Computed values

[Boltzmann transport at a constant relaxation time (r2SCAN's bands fitted to HSE06's, with spin-orbit coupling)] V2O5 (P42/mbc), temperature: 900, bands: hse06, doping: 19: thermoelectric power from the band structure alone for 10¹⁹ electrons/cm³ at 900 K = -470 μV/K, m*_cond (10¹⁹ electrons/cm³, 900 K) = 1.85 m_e, Fermi surface complexity factor at an electron concentration of 10¹⁹ cm⁻³ and 900 K = 0.6, n-type PF_max (900 K, τ = 10 fs) = 14.4 μW/(cm K²), doping-optimised n-type power factor along the most favourable axis at 900 K for a 10 fs scattering time = 16.1 μW/(cm K²), n-type PF_best/PF_worst at 900 K and the optimal doping for the best axis = 1.2